Simulation summary

Calculations on neutral Y_In in Y3NiIn3Si2 [P31m] (27-atom supercell, referenced to the pure elements) with DFT-PBEsol yield a formation energy of 0.1 eV.

With Stillinger-Weber (force field), we obtain for Cd4Hg4Se2TeS5 [Cm] a shear modulus (Hill average) of 27.70 GPa, a Young's modulus (Hill average) of 71.60 GPa, a highest zone-centre vibration of the computed cell of 357.6 cm⁻¹, an energy of mixing from Cd2Hg2SeTe3 and Cd2Hg2SeS3 in the P3m1 structure of 5.994 meV/atom, a Poisson's ratio (Hill average) of 0.292 and a longitudinal speed of sound in a polycrystal of 3.782 km/s.

Calculations on a (111)-oriented surface of Sc6Si2C [Fm-3m] (film 10.0 angstroms in thickness) with DFT-r2SCAN yield a density of states within about 0.2 eV of the Fermi level of 1.034 states/eV per atom.

Calculations on Zn_Cu in Cu2GeS3 [Imm2] (site fraction 1/10) with SCAN+rVV10 yield a density of states within about 0.4 eV of the Fermi level of 0.127 states/eV per atom.

With DFT-r2SCAN, we obtain for Hf_Zr in ZrNb3C2N2 [P4/mmm] (site fraction 1/4) a lattice constant a of 3.167 Å, a lattice constant c of 9.026 Å, a mean distance from the doped site to its 6 nearest neighbours of 2.230 Å and a change in volume per atom of -0.293 %.

Calculations on a (100)-oriented surface of ZrCu2Si2 [I4/mmm] (film 11.2 angstroms in thickness) with r2SCAN+SOC (remark: doubtful: it includes the strain energy of another functional's geometry) yield a surface energy of 1.8 J/m2.

Calculations on Ru_In in cubic InN (site fraction 1/16) with vdW-DF3-opt1 (remark: doubtful) yield a substitution energy of 2.3 eV.

Calculations on a (001)-oriented surface of CaZnP [C2/m] (film 6.3 angstroms in thickness) with r2SCAN-L yield an electron affinity of 1.9 eV.

With DFT-HSE06, we obtain for a (001)-oriented surface of TaPt2 [Pnma] (film 17.0 angstroms in thickness) a computed band gap of 0.0 eV.

With DFT-r2SCAN, we obtain for Ti3VMoC5 [Cm] a transverse speed of sound in a polycrystal of 6.026 km/s and an elastic Debye temperature of 923.9 K.

Calculations on a film, in (101) orientation, of V8Pt (t_film ≈ 11 Å, surface ∥ parent {310}_cubic) with DFT-PBEsol yield a work function of 3.8 eV.

Calculations on WSnS2Te2 [P1] with vdW-DF2 yield a density of states within about 0.4 eV of the Fermi level of 0.358 states/eV per atom.

With HISS, we obtain for the (11-20) surface of La6RhCo2 [P-31m] (10.4 Å film) (remark: doubtful: it includes the strain energy of another functional's geometry) a surface energy of 0.8 J/m2.

Calculations on Mg6SSe5 [C2/m] with DFT-PBEsol yield an elastic Debye temperature of 412.3 K.

With TM, we obtain for the (100) surface of Cr2NiB2 [Immm] (10.6 Å film) a density of states within about 0.2 eV of the Fermi level of 0.742 states/eV per atom.

Calculations on Ba4InO [I41/a] with r2SCAN+rVV10 yield a formation energy of -1.1 eV/atom.

Calculations on a (110)-oriented surface of Hf4ZrC5 [I4/mmm] (film 6.9 angstroms in thickness) with DFT-HSE06 yield a work function of 3.8 eV.

With HISS, we obtain for AuCu5Ga2 [I4/mmm] a density of states within about 0.4 eV of the Fermi level of 0.227 states/eV per atom.

With DFT-HSE06, we obtain for a (100)-oriented surface of ZrNi2Cu [I4/mmm] (film 5.7 angstroms in thickness) a work function of 3.9 eV.

Calculations on NaAg3ZrSe2S2 [Cmm2] with DFT-r2SCAN yield a transverse speed of sound in a polycrystal of 1.599 km/s and an elastic Debye temperature of 179.2 K.

With rMS-RPBEl, we obtain for a neutral Sr interstitial in Ba3Sr2Ca [Cmmm] (24-atom cell, from the pure elements) (remark: doubtful: it includes the strain energy of another functional's geometry) a formation energy of 1.4 eV.

With DFT-PBEsol, we obtain for a (110)-oriented surface of Ni4ZnAl3 [P4/mmm] (film 10.1 angstroms in thickness) a work function of 4.8 eV.

With AM05, we obtain for a (100)-oriented surface of Ca3Pt2Au [Cmmm] (film 9.8 angstroms in thickness) (remark: doubtful: it includes the strain energy of another functional's geometry) a surface energy of 0.8 J/m2.

Calculations on BaSrAl4S8 [C222] with PET-MAD-S 1.6 (machine-learned potential) yield a volume of 25 Å³/atom.